## bare TiN(100) against amorphous HfO₂ terminated by 6.7 OH per nm², initial uptake of MoO2Cl2 after the inhibitor pyridine (100 Pa; a layer with a one-molecule gap in each cell wherever it stays), precursor pressure at the surface 10 Pa
transition-state theory on r2SCAN+rVV10 (no better than guessing on published processes) results
remark: this method missed its lab check on sticking probabilities; first steps on ideal surfaces, not a film's selectivity; one patch of a glass that a learned potential made; the limits are for a further step that takes 1 s or no time; this approach missed its lab check on selectivity; uptake on TiN(100) is rough
lower limit of the base-10 logarithm of the rate of uptake on TiN(100) relative to that on HfO₂ at 400 °C: -3.2
lower limit of the base-10 logarithm of the rate of uptake on TiN(100) relative to that on HfO₂ at 550 °C: -5.9
log10(r_TiN(100)/r_HfO₂) upper bound (400 °C): 0.0
log10(r_TiN(100)/r_HfO₂) upper bound (550 °C): 0.0